{"compound": "BaSrZr2O6", "space_group": "Amm2", "system": "+1.5% biaxial strain in the (010) plane", "method": "DFT (PBE)", "unit-cell parameter a [angstrom]": 8.532, "unit cell dimension b [angstrom]": 5.887, "c-axis lattice parameter [angstrom]": 6.047, "mass density [g/cm³]": 5.504, "mean NN distance [angstrom]": 2.237, "smallest first-neighbour distance of oxygen [angstrom]": 2.076}
{"compound": "GaInPSb", "space_group": "R3m, no. 160", "system": "under 3 GPa pressure", "method": "DFT (PBEsol)", "volume [Å³/atom]": 25.7}
{"compound": "TiKOSe", "space_group": "Pmm2, no. 25", "method": "vdW-DF2", "magnetization M [μB per atom]": 0.25}
{"compound": "NbLi₆AsO₈", "space_group": "P2, no. 3", "system": "uniaxial strain ∥ [010]: +1%", "method": "DFT (PBEsol)", "E(ε) − E(0) [meV atom⁻¹]": 0.343, "uniaxial stress σ (positive in tension) [GPa]": 1.317}
{"compound": "SbTaSe₄", "system": "2D form", "method": "DFT (PBEsol)", "density of states within about 0.2 eV of the Fermi energy [states/eV per atom]": 0.178}
{"compound": "BiSbS2", "space_group": "P3m1", "method": "PBE+D3(BJ)", "volume [Å³/atom]": 25.7}
{"compound": "Ge3Si3N8", "space_group": "R3", "method": "HSE06@PBE", "calculated minimum direct band gap [eV]": 4.407}
{"compound": "SnHfPb₂O₆", "space_group": "Pmm2, no. 25", "system": "+1.2% (001) biaxial strain", "method": "CHGNet 0.3.0 (machine-learned potential)", "volume [Å³/atom]": 14.6}
{"compound": "WMoS2Te2", "space_group": "Cm", "method": "r2SCAN meta-GGA", "calculated Eg [eV]": 1.00}
{"compound": "cubic RbPbI3", "space_group": "Pm-3m", "method": "DFT-LDA", "Poisson's ratio (Hill)": 0.328, "longitudinal wave velocity of the polycrystalline aggregate [km s⁻¹]": 2.585, "polycrystalline shear wave velocity [km s⁻¹]": 1.309, "θD^el [K]": 120.9}
{"compound": "Al₈P₇Sb", "space_group": "Cm, no. 8", "method": "GFN1-xTB (tight binding)", "compression modulus [GPa]": 70}
{"compound": "PtSnS₄", "space_group": "C2/m, no. 12", "system": "+2% (100) biaxial strain", "method": "MACE-MPA-0+D3(BJ) (machine-learned potential)", "E(ε) − E(0) [meV atom⁻¹]": 8.593, "mean in-plane stress (negative in compression) [GPa]": 3.348}